Simulation summary

Formula  Space group  Case  Method  Remark  Result
SiBiTe3  P-31m  sheet, 1 layer  r²SCAN+D3(BJ)  -  cleavage energy 0.3 J/m^2
ordered CrW$_{0.5}$Mo$_{0.5}$N$_{2}$  #156  -  PBEsol+DMFT  -  largest screened d-shell local moment in the paramagnetic phase 0.856 μ_B; max. d-shell μ$_{inst}$ 2.045 μ_B
SnPtSe  #29  -  DFT-PBEsol  doubtful: the gap is so narrow that the bands may be inverted  hole effective mass m$_{h}$* harmonically averaged over directions 0.353 m_0
ordered Mg$_{0.5}$Zn$_{0.5}$Hf$_{2}$ (110) surface  #123  thickness t = 8.9 Å  MACE-MPA-0 (machine-learned potential)  -  specific surface energy 1.6 J/m^2